DFT results

compound, symmetry, system, method, remark, isotropic ⁶⁹Ga hyperfine coupling a [MHz], axial ⁶⁹Ga hyperfine coupling b (A∥ = a + 2b) [MHz]
β-gallia, -, "O-site N adjacent to Ga-site Li, charge +1, spin 1, on the Ga site with 4 O at a mean 1.84 Å and the O site with 3 Ga at a mean 1.91 Å, about C1 symmetry, nucleus: Ga with 5 O at 1.92 to 2.04 Å and 1 N at 2.20 Å, 2.2 Å from the atom with the most spin", DD-PBE0 on HSE06 geometries, the isotropic part lacks core polarization, 35.4, 8.14
ZB gallium(III) arsenide, -, "As-site S adjacent to As-site O, charge +1, spin 1/2, about Cs symmetry, nucleus: Ga with 2 As at 2.48 Å and 1 S at 2.50 Å, with the most spin", DD-PBE0 on HSE06 geometries, this charge is never the stable one; the isotropic part lacks core polarization, 2318, 68.4
wurtzite GaN, P63mc, "Mg on Ga's site next to Zn on Ga's site, charge 0, spin 1, about Cs symmetry, nucleus: Ga with 4 N at 1.94 to 1.95 Å, 4.91 Å from the atom with the most spin, mean of 2 alike", DD-PBE0 on HSE06 geometries, probably depends on the cell's size; the isotropic part lacks core polarization, -20.9, 1.14